Task: estimate the r²SCAN result for cleavage through a sheet of Ru on Cu sites in the (111) plane of Cu (Fm-3m) (18.09 Ru per nm² or 1 per primitive cell of the plane, neutral cell, cut between atomic planes 2.06 Å apart) (remark: not checked against measurements).
Answer: rigid ΔW_sep per Ru atom (doped minus pure crystal) 0.18 eV, maximum traction under rigid separation 27.5 GPa and relative shift of the maximum traction from the pure-crystal value 23.7 %